Simulation summary

Calculations on an isolated system of one neutral chlorine atom and one neutral selenium atom (lowest state found, V(r)/(Z_1Z_2e²/4πε_0r)) with scalar-relativistic r2SCAN (remark: not checked against measurements) yield a screening function (1.8 Å apart) of -0.000277 and a screening function (2 Å apart) of -0.000655.
Calculations on an isolated system of one neutral rhodium atom and one neutral iridium atom (lowest state found, V(r)/(Z_1Z_2e²/4πε_0r)) with scalar-relativistic r2SCAN (remark: not checked against measurements) yield a screening function (0.4 Å apart) of 0.0626, a screening function (0.45 Å apart) of 0.0488, a screening function (0.5 Å apart) of 0.0384, a screening function (0.6 Å apart) of 0.0250, a screening function (0.7 Å apart) of 0.0167 and a screening function (0.8 Å apart) of 0.0111.
Calculations on an isolated pair of neutral Ru and Ag atoms (lowest electronic state found, the interaction energy over the bare nuclei's repulsion) with scalar-relativistic r2SCAN (remark: not checked against measurements) yield a screening function (1.4 Å apart) of 0.00167, a screening function (1.5 Å apart) of 0.00116, a screening function (1.6 Å apart) of 0.000795, a screening function (1.8 Å apart) of 0.000319, a screening function (2 Å apart) of 6.52e-05 and a screening function (2.2 Å apart) of -6.13e-05.
With scalar-relativistic r2SCAN, we obtain for an isolated pair of neutral Rb and Lu atoms (lowest electronic state found, the interaction energy over the bare nuclei's repulsion) (remark: not checked against measurements) a screening function (0.8 Å apart) of 0.0115, a screening function (0.9 Å apart) of 0.00810, a screening function (1 Å apart) of 0.00576, a screening function (1.1 Å apart) of 0.00417, a screening function (1.2 Å apart) of 0.00302 and a screening function (1.3 Å apart) of 0.00222.